{"compound": "InCuPtHf", "space_group": "P4_222", "method": "PET-OMat-S (machine-learned potential)", "highest Γ-point phonon frequency of the simulation cell [cm-1]": 188.6, "total-energy difference E − E(ordered F-43m) [meV atom⁻¹]": 101.0}
{"compound": "Sn6Au3La2", "space_group": "I4mm", "method": "PET-OMat-S (machine-learned potential)", "volume [Å³/atom]": 26.4}
{"compound": "SbSeO", "space_group": "I4/mmm", "method": "TM", "volume [Å³/atom]": 18.8}
{"compound": "IrNiCsCl6", "space_group": "P312", "method": "HSE", "largest local magnetic moment (spin contribution) [μB]": 1.644}